crystal; space group; system; functional; ionisation energy [eV]
(010)-oriented Ge2Bi2Se5 surface; #8; t_film = 8.6 Å; r²SCAN+rVV10; 4.78
Cu2ZnCl4 (copper zinc chloride); #121; (101) face, t_film = 14.2 Å; SOGGA; 5.42
AcLaS4 (actinium lanthanum sulfide); #8; (010) face, t_film = 5.2 Å; v2-sregTM; 5.14
CaPb2Te3; -; (010) film, about 10 Å thick; HSE06; 4.72
(0001)-oriented plutonium trichloride surface; #176; t_film = 4.2 Å; LDA+U+SOC; 7.08
InSiTe3; -; sheet; PBEsol; 5.23
MgSnO3; R3c; (11-20) surface, 7.9 Å film; TASK; 6.91
(100)-oriented Cd3Zn2S3Te2 surface; #119; t_film = 6.3 Å; PBEsol; 5.15
InAl3P4 (indium aluminum phosphide); #8; (010) face, t_film = 9.8 Å; PBEsol+D3(BJ); 5.60
(11-20)-oriented SrGeF surface; #166; t_film = 8.1 Å; PBEsol; 3.30
(11-20)-oriented InAl4P3Sb2 surface; #160; t_film = 6.2 Å; SOGGA; 5.11
(110)-oriented aluminum niobate surface; #15; t_film = 8.6 Å; WC; 6.37